According to LDA, a neutral vacant Sn site (VSn) (site 1 of 5) in Sn₅Ge₁₁ (P1, no. 1) (48-atom cell, Ge-rich) (remark: doubtful: it includes the strain energy of another functional's geometry) has a formation energy of 0.57 eV.
According to r2SCAN, neutral H at an interstitial site (Hᵢ) in trigonal BaSi₂ (P-3m1, no. 164) (27-atom cell, Ba-rich) has a formation energy of -0.06 eV.
At the PBEsol level, a neutral vacant N site (VN) in Zr₈ZnN₄ (P-1, no. 2) (26-atom cell, from the pure elements) (remark: doubtful: it relaxed to a cell whose proportions differ from the given one's by over 8%) shows a formation energy of 4.24 eV.
According to LDA, a neutral vacant Cu site (VCu) in AgCu₂Zn₃ (P4/mmm, no. 123) (24-atom cell, from the pure elements) (remark: doubtful: it includes the strain energy of another functional's geometry) has a formation energy of 0.84 eV.
According to r2SCAN, a neutral vacant Co site (VCo) in CoNi₄ (R-3m, no. 166) (35-atom cell, Co-rich) (remark: doubtful: it includes the strain energy of another functional's geometry) has a formation energy of 1.59 eV.
According to r2SCAN, a neutral Ta vacancy (next to 4 Au, 4 Nb and 6 Ta) in Ta3Nb2Au (P4/mmm) (24-atom cell, from the pure elements) has a formation energy of 2.02 eV.
According to r2SCAN, a neutral Al vacancy in GaAl2As2Sb (Imm2) (30-atom cell, from the pure elements) has a formation energy of 3.89 eV.
At the SevenNet-l3i5+D3(BJ) (machine-learned potential) level, a neutral O interstitial (Oᵢ) in YTiNO₂ (I2₁2₁2₁, no. 24) (40-atom cell, from the pure elements) shows a formation energy of 1.04 eV.
According to r2SCAN, a neutral vacant Sr site (VSr) in SrCuInS₃ (Cmcm, no. 63) (36-atom cell, from the pure elements) (remark: doubtful: it includes the strain energy of another functional's geometry) has a formation energy of 5.61 eV.
At the r2SCAN level, a neutral Ag-on-As antisite in Ca3Ag3As2Sb (P31m) (27-atom cell, from the pure elements) shows a formation energy of 3.11 eV.
According to PET-OMat-S (machine-learned potential), a neutral Ta-on-Ge antisite (Ta_Ge) (site 1 of 4) in Ta₉VGe₆ (Amm2, no. 38) (32-atom cell, from the pure elements) has a formation energy of 2.04 eV.
At the r2SCAN level, a neutral Cu-on-Ir antisite (CuIr) in IrAgCu₆ (P4/mmm, no. 123) (32-atom cell, from the pure elements) shows a formation energy of -0.54 eV.
At the r2SCAN level, a neutral vacant Al site (VAl) (next to 4 Rh and 4 Ru) in Ru₂RhAl₃ (P4/mmm, no. 123) (24-atom cell, from the pure elements) shows a formation energy of 4.49 eV.
At the HSE06 level, a neutral vacant Ti site (VTi) (3-fold site) in Ti₃InN₂ (P6₃/mmc, no. 194) (48-atom cell, from the pure elements) (remark: doubtful: it includes the strain energy of another functional's geometry) shows a formation energy of 2.29 eV.
According to r²SCAN+SOC, a neutral vacant In site (VIn) in YSc₂InN (P4/mmm, no. 123) (30-atom cell, from the pure elements) has a formation energy of 4.13 eV.
At the PBEsol level, a neutral O vacancy (site 8 of 10) in Li6CuB4O10 (P1) (42-atom cell, from the pure elements) shows a formation energy of 5.91 eV.